{"formula": "Te3MoO12", "sg": "P4/m", "xc": "MACE-MPA-0 (machine-learned potential)", "remark": "without LO-TO splitting", "highest-frequency Γ mode without LO–TO splitting [1/cm]": 872}
{"formula": "BiGa2AlN4", "sg": "Pm", "xc": "PBE", "theoretical density [g/cm^3]": 6.678, "mean NN distance [Å]": 1.979, "cell length a [Å]": 5.597, "lattice parameter b [Å]": 3.287, "c [Å]": 5.843, "lattice angle β of the conventional cell [degrees]": 93.65}
{"formula": "TiTa", "sg": "P-6m2", "xc": "PW91", "electronic density of states near the Fermi level (within about 0.2 eV) [states/eV per atom]": 1.537, "Fermi-surface average of v_F [10⁵ m/s]": 3.054}
{"formula": "Zn3SeTe2", "sg": "Cmc21", "xc": "Stillinger-Weber (force field)", "arithmetic mean of the Voigt and Reuss shear moduli [GPa]": 27.72, "Hill Young's modulus E_H [GPa]": 73.11}
{"formula": "TaAl3", "sg": "Cmmm", "xc": "optB88-vdW", "remark": "without LO-TO splitting", "highest-frequency Γ mode without LO–TO splitting [1/cm]": 341}
{"formula": "GaAl3O6", "sg": "R3", "case": "+0.75% isotropic strain within the (0001) plane", "xc": "MACE-MPA-0 (machine-learned potential)", "mean atomic volume [Å3/atom]": 9.1}
{"formula": "BaZnOS", "sg": "Cmcm", "case": "-2% uniaxial strain parallel to [100]", "xc": "r²SCAN", "maximum distance from S to its first-shell neighbors [Å]": 2.307, "mean transverse normal strain [%]": 0.592}
{"formula": "SbB5N6", "sg": "P-6m2", "xc": "LDA", "remark": "doubtful: it includes the strain energy of another functional's geometry", "E_f [eV/atom]": 0.50}
{"formula": "CaMg", "sg": "R-3m", "case": "chemically ordered, R-3m", "xc": "MEAM (force field)", "mean atomic volume [Å3/atom]": 31.9}
{"formula": "anti-CdCl2-type Cs2O", "sg": "R-3m", "case": "-0.75% isotropic strain within the (0001) plane", "xc": "PET-MAD-S 1.6 (machine-learned potential)", "remark": "doubtful: it relaxed to a cell whose proportions differ from the given one's by over 8%", "lowest Γ-point phonon frequency excluding acoustic modes (imaginary reported as negative) [1/cm]": 52.95}
{"formula": "TiSiC2", "sg": "P63mc", "case": "-4.5% uniaxial strain along [1-100]", "xc": "SevenNet-l3i5 (machine-learned potential)", "energy relative to the unstrained structure [meV/atom]": 14.47, "axial stress under uniaxial loading (tensile positive) [GPa]": -8.464}
{"formula": "Pt2AlCu9", "sg": "P4/mmm", "xc": "PBEsol", "electronic density of states near the Fermi level (within about 0.4 eV) [states/eV per atom]": 0.314}
{"formula": "Mg6Sb3As", "sg": "R-3m", "xc": "PBEsol", "E_f [eV/atom]": -0.29}
{"formula": "TiVSi4", "sg": "F222", "case": "-3.6% isotropic strain within the (100) plane", "xc": "PBE", "cell length a [Å]": 4.756, "lattice parameter b [Å]": 7.833, "c [Å]": 8.157, "theoretical density [g/cm^3]": 4.615, "mean NN distance [Å]": 2.444, "shortest Ti–neighbor distance in the first coordination shell [Å]": 2.452}
{"formula": "Ag3In2Sn", "sg": "P4/mmm", "case": "+2.25% uniaxial strain parallel to [100]", "xc": "PBEsol", "mean atomic volume [Å3/atom]": 20.3}
{"formula": "CuFeV4O12", "sg": "P-1", "xc": "LDA", "maximum distance from O to its first-shell neighbors [Å]": 2.004}
{"formula": "MgCuO2", "sg": "P-6m2", "case": "-1% biaxial strain in the (0001) plane", "xc": "PET-OMat-S (machine-learned potential)", "energy relative to the unstrained structure [meV/atom]": 1.417, "mean in-plane stress σ_∥ (positive = tensile) [GPa]": -2.134}
{"formula": "rutile-type RuO2", "case": "under an applied pressure of 3 GPa", "xc": "GFN1-xTB (tight binding)", "lowest Γ-point phonon frequency excluding acoustic modes (imaginary reported as negative) [1/cm]": 160.5}
{"formula": "NbSe2", "case": "2D form, isotropic in-plane strain of +2.4%", "xc": "r²SCAN", "electronic density of states near the Fermi level (within about 0.2 eV) [states/eV per atom]": 0.973, "energy relative to the unstrained structure [meV/atom]": 15.15, "mean normal membrane stress (tension positive) [N/m]": 2.854}
{"formula": "Ca2HfNbO6", "sg": "P4/mmm", "case": "keeping the Sr2HfNbO6 lattice", "xc": "PBEsol", "electronic density of states near the Fermi level (within about 0.2 eV) [states/eV per atom]": 0.236}
{"formula": "HfZrGe2O8", "sg": "I-4", "case": "+3% isotropic strain within the (001) plane", "xc": "SevenNet-l3i5+D3(BJ) (machine-learned potential)", "mean atomic volume [Å3/atom]": 10.9}
{"formula": "In2Bi", "sg": "Fd-3m", "xc": "PBE", "mean atomic volume [Å3/atom]": 29.7}
{"formula": "IrFeCTe", "sg": "Pmn21", "xc": "PBEsol", "theoretical density [g/cm^3]": 10.92, "mean NN distance [Å]": 2.044, "cell length a [Å]": 3.116, "lattice parameter b [Å]": 6.392, "c [Å]": 5.917, "⟨d_NN⟩ (Ir site, 3-fold coordination) [Å]": 1.990}
{"formula": "Cd2Zn3Se2Te3", "sg": "R3m", "xc": "PBE", "theoretical electronic band gap [eV]": 0.19}